Formula	Case	Method	Remark	Isotropic hyperfine coupling constant a$_{iso}$ for ¹¹⁵In [MHz]	Axial component of the ¹¹⁵In hyperfine tensor, (A∥ − a$_{iso}$)/2 [MHz]
c-In$_2$O$_3$	zinc–tin complex (Zn$_\text{In}$–Sn$_\text{In}$), charge +1, spin 1/2, on the In site with 6 O at a mean 2.19 Å and the In site with 6 O at a mean 2.19 Å, about C1 symmetry, nucleus: In with 6 O at 2.12 to 2.29 Å, 4.79 Å from the atom with the most spin	r2SCAN on HSE06 geometries	a lower, rearranged state exists; the isotropic part lacks core polarization	-64.7	2.07